First-principles data

- zinc-blende GaP (F-43m), O on P's site next to Zn on Ga's site, charge -1, spin 1/2, about Cs symmetry, nucleus: P with 4 Ga at 2.35 to 2.39 Å, 2.39 Å from the atom with the most spin: PBEsol on HSE06 geometries (remark: this charge is never the stable one; the isotropic part lacks core polarization; in a test radical the isotropic part was over 25% off the all-electron value) isotropic ³¹P hyperfine coupling a 62.2 MHz, axial ³¹P hyperfine coupling b (A∥ = a + 2b) 13.1 MHz